DFT results

formula & case & method & remark & A$_{iso}$(²⁹Si) [MHz] & anisotropic part b of the silicon-29 hyperfine interaction (where A∥ = a + 2b) [MHz] \\
\hline
4H-silicon carbide & pair made of a Ge dopant on a Si site and a B dopant on a C site (GeSi–BC), 4H polytype, charge 0, spin 1/2, on the hexagonal site of Si and the quasi-cubic site of C, about C1 symmetry, nucleus: Si with 3 C at 1.89 to 1.90 Å and 1 B at 1.91 Å, 1.91 Å from the atom with the most spin, mean of 2 alike & r2SCAN on HSE06 geometries & the isotropic part lacks core polarization & 19.8 & 0.53 \\
diamond cubic silicon & Bi–vacancy pair (E center) (VSi–BiSi), charge 0, spin 1/2, about Cs symmetry, nucleus: Si with 4 Si at 2.36 Å, 3.83 Å from the atom with the most spin, mean of 2 alike & PBEsol on HSE06 geometries & the ground state is unsure; may be spin-contaminated; the isotropic part lacks core polarization & -13.2 & -3.23 \\
beta-silicon nitride & Pd dopant on a Si site (PdSi), charge +1, spin 1/2, about Cs symmetry, nucleus: Si with 4 N at 1.72 to 1.73 Å, 3.15 Å from the atom with the most spin, mean of 2 alike & DD-PBE0 on HSE06 geometries & the isotropic part lacks core polarization & -5.84 & -1.42 \\